Calculated properties

With r2SCAN+rVV10, we obtain for the reaction Hf(MeCp)2Me(OMe) → Hf(MeCp)2(OMe)* + Me* (Hf(MeCp)2Me(OMe) = methoxo(methyl)bis(methylcyclopentadienyl)hafnium) at a full inhibitor layer of trimethoxy(propyl)silane (bound by Si(nPr)(OMe)3 → SiC5H13O2* + CH2O* + ½ H2; 2.0 per nm²) on bare W(110) (1.48 nm² cell) (remark: an unconfirmed saddle; the inhibitors move aside, over an unknown barrier) a reacting Hf-C distance at the transition state of 3.13 Å and a reacting C-W distance at the transition state of 3.89 Å.
Calculations on the reaction Hf(MeCp)2Me(OMe) → Hf(MeCp)2(OMe)* + Me* (Hf(MeCp)2Me(OMe) = methoxo(methyl)bis(methylcyclopentadienyl)hafnium) at a full inhibitor layer of acetic acid (bound by AcOH → C2H3O2* + ½ H2; 6.7 per nm²), less one molecule per cell, on clean Cu(111) surface (1.48 nm² cell) with r2SCAN+rVV10 (remark: an unconfirmed saddle; the inhibitors move aside, over an unknown barrier) yield a reacting Hf-C distance at the transition state of 3.58 Å and a reacting C-Cu distance at the transition state of 2.14 Å.